Compound & Case & Functional & Remark & Ground-state net Bader charge on the nitrogen atom [e] \\
\hline
monoclinic ZrO2(010) between TiN(001) electrodes with 5.5 more O per nm² & N atom (bonded to 1 C at 1.32 Å and 5 Ti at 2.26 to 2.46 Å; bonded to the added C; in the electrode's outer plane) at interstitial C (1.3 Å outside the electrode's outer plane) in a stack & r2SCAN & one small model of the interface & -1.62 \\